Simulation summary

Calculations on Nb$_{2}$Mo$_{8}$CuPtAl$_{4}$ (Cm) with HSE06 (remark: doubtful: it includes the strain energy of another functional's geometry) yield a mixing energy relative to NbMo$_{4}$CuAl$_{2}$ and NbMo$_{4}$PtAl$_{2}$ in the Pm structure of -10.58 meV atom⁻¹.